DFT results

With LDA, we obtain for the (111) surface of Cs2GeCl6 (space group Fm-3m) (11.4 Å film) a surface energy of 0.13 J/m².
Calculations on the B2 RuSc(1 1 0) surface (film thickness 13.4 Å) with PBEsol yield a surface energy of 2.03 J/m².
With PBEsol, we obtain for the monoclinic AlZnIr4B4(1 1 0) surface (space group C2/m) (film thickness 8.5 Å) a surface energy of 2.67 J/m².
Calculations on the (001) surface of Mg2ZnO3 (space group I4/mmm) (19.0 Å film) with PBEsol yield a surface energy of 0.96 J/m².
Calculations on the (010) surface of Sc3InN4 (space group P21/m) (8.1 Å film) with SCAN (remark: doubtful: it includes the strain energy of another functional's geometry) yield a surface energy of 2.65 J/m².
With LDA, we obtain for the orthorhombic Ga2InAs3(0 1 0) surface (space group Imm2) (film thickness 12.2 Å) a surface energy of 0.76 J/m².
Calculations on the trigonal CuYOTe(11-20) surface (space group P3m1) (film thickness 4.0 Å) with MACE-MPA-0 (machine-learned potential) yield a surface energy of 0.34 J/m².
With LDA, we obtain for the (110) surface of ScVGe4 (space group F222) (4.3 Å film) (remark: doubtful: it includes the strain energy of another functional's geometry) a surface energy of 1.23 J/m².
With PBE, we obtain for the (100) surface of AgCuAl2 (space group Imm2) (5.8 Å film) a surface energy of 0.87 J/m².
Calculations on the trigonal ordered Ga0.5Al0.5P(11-20) surface (space group P3m1) (film thickness 11.7 Å) with revPBE+D3(BJ) (remark: doubtful: it includes the strain energy of another functional's geometry) yield a surface energy of 1.11 J/m².
Calculations on the orthorhombic ordered Hf0.75Zr0.25N(1 0 0) surface (space group Imm2) (film thickness 6.3 Å) with PBE yield a surface energy of 2.40 J/m².
Calculations on the monoclinic Pb6S3SeTe2(1 1 0) surface (space group P2/m) (film thickness 11.5 Å) with PBE yield a surface energy of 0.29 J/m².
With RPBE, we obtain for the (10-10) surface of Sc2VN3 (space group P-3m1) (10.5 Å film) (remark: doubtful: it includes the strain energy of another functional's geometry) a surface energy of 2.25 J/m².
With PBE, we obtain for the (1 0 0) surface plane of argutite (GeO2) (film thickness 4.4 Å) (remark: doubtful: it includes the strain energy of another functional's geometry) a surface energy of 0.82 J/m².
With PBE, we obtain for the orthorhombic ZnGeN2(1 0 0) surface (space group Pna21) (film thickness 5.4 Å) (remark: doubtful: it includes the strain energy of another functional's geometry) a surface energy of 1.43 J/m².
With PBEsol, we obtain for the orthorhombic PbCsBr3(0 1 0) surface (film thickness 6.8 Å) a surface energy of 0.19 J/m².
Calculations on the cubic Cr3Si(1 1 0) surface (space group Fm-3m) (film thickness 4.0 Å) with PBEsol (remark: doubtful) yield a surface energy of 2.65 J/m².
Calculations on the cubic PtMg2Li(1 1 0) surface (space group Fm-3m) (film thickness 11.3 Å) with r2SCAN (remark: doubtful: it includes the strain energy of another functional's geometry) yield a surface energy of 1.08 J/m².
With PBEsol, we obtain for the fcc Ca(1 1 0) surface (film thickness 9.6 Å) a surface energy of 0.60 J/m².
Measurements on CaF2 (Fm-3m) find a surface energy of 0.45 J/m² (experimental). With PET-MAD-S 1.6 (machine-learned potential), we obtain for the orthorhombic CaF2(0 1 0) surface (space group Pmc21) (film thickness 8.3 Å) a surface energy of 0.81 J/m².
Calculations on the orthorhombic CuCdGe(0 1 0) surface (space group Ima2) (film thickness 9.5 Å) with PET-MAD-S 1.6 (machine-learned potential) yield a surface energy of 0.93 J/m².
With PBE+D4, we obtain for the cubic InCuBaH6(1 1 0) surface (space group F-43m) (film thickness 8.1 Å) (remark: doubtful: it includes the strain energy of another functional's geometry) a surface energy of 0.78 J/m².
Calculations on the (0001) surface of alpha-Ga2O3 (space group R-3c) (4.5 Å film) with PBE yield a surface energy of 0.97 J/m².
Calculations on the EuGe2-type BaSi2(11-20) surface (film thickness 8.1 Å) with LDA (remark: doubtful: it includes the strain energy of another functional's geometry) yield a surface energy of 0.68 J/m².
Calculations on the (0001) surface of FeRu3 (space group P63/mmc) (6.2 Å film) with RPBE (remark: doubtful: it includes the strain energy of another functional's geometry) yield a surface energy of 2.45 J/m².
With PBE, we obtain for the tetragonal WGeSi(1 0 0) surface (space group I4mm) (film thickness 8.2 Å) a surface energy of 2.21 J/m².
With revPBE, we obtain for the CsCl-type PdLi(1 1 0) surface (space group Pm-3m) (film thickness 4.2 Å) a surface energy of 0.83 J/m².
With PBE, we obtain for the monoclinic HfO2(0 0 1) surface (space group P21/c) (film thickness 5.3 Å) (remark: doubtful: the cells may differ in a second way, such as a distortion that only some of them made, so their differences needn't come from the stated change) a surface energy of 1.17 J/m².
Calculations on the monoclinic ordered Mg0.25Cd0.25Zn0.5Te(0 1 0) surface (space group Cm) (film thickness 11.0 Å) with MACE-MPA-0 (machine-learned potential) yield a surface energy of 0.20 J/m².
Calculations on the tetragonal InYN2(1 1 0) surface (space group P4/mmm) (film thickness 4.8 Å) with PW91 (remark: doubtful: it includes the strain energy of another functional's geometry) yield a surface energy of 0.73 J/m².
Calculations on the (0001) surface of ilmenite-type ZnTiO3 (space group R-3) (4.6 Å film) with rigid-ion Morse (force field) (remark: doubtful) yield a surface energy of 0.93 J/m².
Calculations on the B2 RhSc(1 1 0) surface (film thickness 6.8 Å) with LDA (remark: doubtful: it includes the strain energy of another functional's geometry) yield a surface energy of 1.96 J/m².